First-principles data

Within PBEsol ΔSCF on r2SCAN+rVV10 geometries, a Cl atom (bonded to Ta; Cl-Ta 2.32 Å) of intact adsorbed TaCl5 on bare a-InGaZnO₄ surface (adsorbed at a surface density of 0.86 × 10¹⁴ per cm²) (remark: not checked against measurements; one small patch, and a learned potential made the glass; partly dissociated, with a bond stretched by over 18%; a bond of the surface opens) is found to have a ΔE_b(Cl 2p3/2) relative to the Ta-bound Cl site in an isolated TaCl₅ molecule (2.27 Å from its non-H neighbor) of -1.75 eV.

Ca₅Pd₂ in No. 15 (r²SCAN geometry, b < c < a setting) was studied in r2SCAN+SOC, where its ⟨v_F⟩ equals 4.11 ×10⁵ m/s.

Within harmonic transition-state theory on rev-vdW-DF2, CH₃CH₂CH₂* → CH₃CHCH₂* + H* on the Si-terminated TaSi₂(101̄2) surface (remark: this method missed its lab check on barriers) is found to have a log10 of the forward rate constant in s⁻¹ at 200 °C of 2.4, a log10 of the forward rate constant in s⁻¹ at 300 °C of 4.2, a log10 of the forward rate constant in s⁻¹ at 400 °C of 5.5 and a log10 of the reverse rate constant in s⁻¹ at 300 °C, per site at unit coverages of 6.4.

Within r2SCAN-D4//PBE0-D3(BJ), the gas-phase reaction Hf(NCO)(OMe)3 → Hf(OMe)3 + NCO (remark: not checked against measurements) is found to have a bond dissociation enthalpy (BDE) at 298 K of 512.1 kJ mol⁻¹.